DFT results

| crystal | symmetry | system | method | result |
|---|---|---|---|---|
| MgTeO4 | F-43m, #216 | - | GGA-PBEsol | optical absorption threshold at 10 per micron 3.746 eV; reflectance (589 nm) 5.009 %; refractive index at a wavelength of 589 nm 1.577; imaginary refractive index (589 nm) 0.000; refractive index at a wavelength of 193 nm 1.700; imaginary refractive index (193 nm) 0.000 |
| Y3CuZn2 | P4/mmm, #123 | (101) face, slab thickness = 13.2 Å | r2SCAN+SOC | electron work function 3.52 eV |